* Pb2ZrTiO6 (Amm2): DFT-PBE (remark: doubtful) CBM effective mass 0.52 m_e
* ordered Ge$_{0.5}$Si$_{2.5}$N$_4$ (I-4, No. 82), (100) biaxial strain, ε = +3%: DFT-PBEsol CBM effective mass 0.68 m_e
* monoclinic WO3 (P21/c), +1.6% biaxial strain in the (001) plane, other dimensions held: DFT-PBEsol (remark: doubtful) CBM effective mass 0.36 m_e [observed: unstrained WO3 (P21/c): electron mass 0.9 m_e (298 K, approximate value)]
* YInAlN$_3$ (C2/m, No. 12): DFT-PBEsol CBM effective mass 0.19 m_e
* GeO2 (Pccn), +3% biaxial strain in the (001) plane: DFT (r2SCAN) CBM effective mass 0.38 m_e
* ordered LiTa$_{0.5}$Nb$_{0.5}$O$_3$ (P4/mmm, No. 123): DFT-PBEsol (remark: doubtful) CBM effective mass 0.40 m_e
* ordered Ba$_{0.5}$Sr$_{0.5}$TiO$_3$ (Fm-3m, No. 225): DFT-PBEsol CBM effective mass 0.55 m_e
* CdInAlO$_4$ (R3m, No. 160): DFT-PBE CBM effective mass 0.21 m_e
* LiBiBr$_4$, isolated sheet, strained +0.5% along both in-plane axes: GLLB-SC CBM effective mass 0.44 m_e
* RuOS (Pmn2$_1$, No. 31): DFT-PBEsol CBM effective mass 0.54 m_e
* Cd2SSe (Cm), +4.5% shear strain between [100] and [010]: GLLB-SC CBM effective mass 0.13 m_e
* TlO$_4$Cl (F-43m, No. 216), (001) biaxial strain, ε = +3%: DFT (LDA) CBM effective mass 0.75 m_e
* BAlN$_2$ (P-4m2, No. 115), (001) biaxial strain, ε = -0.5%: DFT (LDA) CBM effective mass 0.43 m_e
* SrTiO3 (Imma), on the lattice of SrSnO3: DFT-PBEsol CBM effective mass 0.61 m_e [observed: SrTiO3 (phase not stated): electron mass 4.9 m_e (5.3e+20 carriers per cm³, 4.2 K, density-of-states, all ellipsoids, n-type hydrogen-reduced, magnetic susceptibility)]
* silicon dioxide (P6$_2$22, No. 180), (10-10) biaxial strain, ε = +1%: DFT-PBEsol CBM effective mass 0.52 m_e [observed: SiO2 (amorphous): electron mass 0.5 m_e (film, tunnelling effective mass, thermally grown thin oxide, Fowler-Nordheim tunnelling)]
* KTlH$_4$N$_2$ (Pm, No. 6): DFT (LDA) CBM effective mass 0.48 m_e
* ordered MoSe$_{0.25}$Te$_{1.75}$ (P3m1, No. 156): rev-vdW-DF2 (remark: doubtful) CBM effective mass 0.56 m_e
* ordered Zn$_3$Mo$_{0.5}$W$_{0.5}$N$_4$ (Pm, No. 6), (010) biaxial strain, ε = +1%: DFT (r2SCAN) (remark: doubtful) CBM effective mass 1.57 m_e
* Pb$_2$HgI$_6$ (P3m1, No. 156): DFT (LDA) CBM effective mass 0.59 m_e
* tin carbide (R3m, No. 160), +1.5% biaxial (0001) strain at constant perpendicular cell length: DFT-PBE CBM effective mass 0.05 m_e
* cadmium metastannate (Cm, No. 8), (100) biaxial strain, ε = -1%: DFT-PBE CBM effective mass 0.12 m_e
* Cs$_6$OCl$_4$ (R-3c, No. 167), -1% [0001] uniaxial strain: DFT (LDA) CBM effective mass 0.36 m_e
* LaSi$_2$NbO$_8$ (I-4m2, No. 119): DFT-PBE (remark: doubtful) CBM effective mass 5.91 m_e
* TiSi$_2$O$_6$ (C2, No. 5): DFT-PBE (remark: doubtful) CBM effective mass 6.05 m_e